First-principles data

Formula & Method & Remark & Thermochemical threshold energy at 0 K [eV] \\
\hline
the gas-phase dissociative ionization e⁻ + GeH2(OMe) → GeH2 + OCH3⁺ (rearranged) + 2 e⁻ & CCSD(T)//ωB97X-D3(BJ) & not checked against measurements & 9.80 \\
gas-phase dissociative electron attachment e⁻ + Hf(MeCp)Me(OMe) → Hf(MeCp)Me⁻ + OCH3 & r2SCAN-D4//ωB97X-D3(BJ) & not checked against measurements & 4.76 \\